With PBEsol, we obtain for CaMgSe2 in P4/mmm an E<sub>form</sub> of -1.60 eV atom⁻¹.
Calculations on YLuV2Se8 in I-4 with r²SCAN-L yield an E<sub>form</sub> of -1.03 eV atom⁻¹.
Calculations on MgBeGe<sub>2</sub>As<sub>4</sub> in I-4 with r2SCAN yield an E<sub>form</sub> of -0.27 eV atom⁻¹.
With LDA, we obtain for Rb<sub>2</sub>CaI<sub>3</sub>Cl in Immm an E<sub>form</sub> of -2.14 eV atom⁻¹.
Calculations on hexagonal Mn<sub>3</sub>Sn with r2SCAN yield an E<sub>form</sub> of -0.04 eV atom⁻¹.
With PET-MAD-S 1.6 (machine-learned potential), we obtain for RhPt<sub>2</sub>Zn in P4/mmm an E<sub>form</sub> of -0.32 eV atom⁻¹.
With PBEsol, we obtain for BaCd<sub>3</sub>Te<sub>4</sub> in Cmmm an E<sub>form</sub> of -0.56 eV atom⁻¹.
With PBEsol, we obtain for monoclinic LiAgLuBiTe4 in P2/m an E<sub>form</sub> of -0.66 eV atom⁻¹.
Calculations on In4PAs3 in Pmm2 with r2SCAN yield an E<sub>form</sub> of -0.39 eV atom⁻¹.
With r²SCAN+SOC, we obtain for MgRh<sub>6</sub>Si<sub>4</sub> in P-6m2 an E<sub>form</sub> of -0.84 eV atom⁻¹.
With SevenNet-0 (machine-learned potential), we obtain for CsRb3TeSe in I212121 an E<sub>form</sub> of -1.05 eV atom⁻¹.
Calculations on Co3CdN in Pm-3m with r2SCAN yield an E<sub>form</sub> of 0.06 eV atom⁻¹.
With PBEsol, we obtain for Sc<sub>2</sub>RuNi in Fm-3m an E<sub>form</sub> of -0.55 eV atom⁻¹.
Calculations on SrCa in R-3m with SOGGA11 yield an E<sub>form</sub> of 0.03 eV atom⁻¹.
With HSE06, we obtain for cubic yttrium indium bismuth carbide (Y6InBiC2) in #225 an E<sub>form</sub> of -0.73 eV atom⁻¹.
With PBEsol, we obtain for Ca2PI in R3m an E<sub>form</sub> of -1.47 eV atom⁻¹.
With LAK, we obtain for In<sub>2</sub>HfBr<sub>2</sub>I<sub>4</sub> in C2/m (remark: doubtful: it includes the strain energy of another functional's geometry) an E<sub>form</sub> of -1.21 eV atom⁻¹.
With r2SCAN, we obtain for CdHg<sub>2</sub>Te<sub>3</sub> in Cmc2<sub>1</sub> an E<sub>form</sub> of -0.31 eV atom⁻¹.
Calculations on W<sub>3</sub>Si<sub>4</sub> in I4/mmm with LDA yield an E<sub>form</sub> of -0.38 eV atom⁻¹.
With RPA@r²SCAN, we obtain for GaN in P4<sub>2</sub>/mnm an E<sub>form</sub> of -0.57 eV atom⁻¹. As measured, GaN (P63mc) has a formation enthalpy of -160 kJ/mol.
With r2SCAN, we obtain for BaTi2P2 in I4/mmm an E<sub>form</sub> of -1.19 eV atom⁻¹.
With r²SCAN+D3(BJ), we obtain for Ga<sub>2</sub>SeS in R3m an E<sub>form</sub> of -0.74 eV atom⁻¹.
Calculations on CaIn<sub>2</sub>O<sub>4</sub> in P2<sub>1</sub>/m with rMS-RPBEl yield an E<sub>form</sub> of -1.77 eV atom⁻¹.
With r²SCAN+rVV10, we obtain for CuAgCd2Ga2Se6 in P1 an E<sub>form</sub> of -0.57 eV atom⁻¹.
Calculations on KInCl<sub>3</sub> in R3 with MS0 yield an E<sub>form</sub> of -1.51 eV atom⁻¹.
With AM05, we obtain for Hg<sub>4</sub>S<sub>2</sub>SeTe in Cm (remark: doubtful: it includes the strain energy of another functional's geometry) an E<sub>form</sub> of -0.13 eV atom⁻¹.
Calculations on TiMoN<sub>2</sub> in Pnnm with optB88-vdW (remark: doubtful: it includes the strain energy of another functional's geometry) yield an E<sub>form</sub> of -1.42 eV atom⁻¹.
With AM05, we obtain for Co<sub>2</sub>PtNi in I4/mmm (remark: doubtful: it includes the strain energy of another functional's geometry) an E<sub>form</sub> of -0.04 eV atom⁻¹.
Calculations on HfSeH<sub>2</sub> in Pmn2<sub>1</sub> with PET-OMAD-S (machine-learned potential) yield an E<sub>form</sub> of -0.82 eV atom⁻¹.
With TPSS, we obtain for SnHf<sub>3</sub>CGe<sub>3</sub> in P3m1 (remark: doubtful: it includes the strain energy of another functional's geometry) an E<sub>form</sub> of 0.51 eV atom⁻¹.
With GAM, we obtain for YInH<sub>6</sub> in R-3m an E<sub>form</sub> of 0.36 eV atom⁻¹.
Calculations on Cd<sub>4</sub>S<sub>3</sub>Se in I4/mmm with vdW-DF-C09 yield an E<sub>form</sub> of -0.71 eV atom⁻¹.